| Compound | Case | Method | Remark | Segregation energy from the film's middle (negative if favorable) [eV per N] |
|---|---|---|---|---|
| 6-cation-layer rutile (P42/mnm) TiO2(110) slab in vacuum | 2×1 cell, bare, doped with 1 N for O and 1 F for O per 38 Å² cell, dopants in the second cation layer | LDA on r²SCAN+rVV10 geometries | the same calculation in r2SCAN+rVV10 missed its lab check | 0.048 |
| substrate-free Hf0.5Zr0.5O2 film with a thickness of 6 cation layers, cut parallel to the (010) plane of the polar Pca21 crystal | polar axis c, Hf and Zr in alternate planes, 2×1 cell, bare, doped with 2 N for O and 1 O vacancy per 53 Å² cell, dopants in the second cation layer | r²SCAN on r²SCAN+rVV10 geometries | the same calculation in r2SCAN+rVV10 missed its lab check; the doped film is only metastable with the dopants in the middle; includes a rearrangement of a face with the dopants in the middle | -0.116 |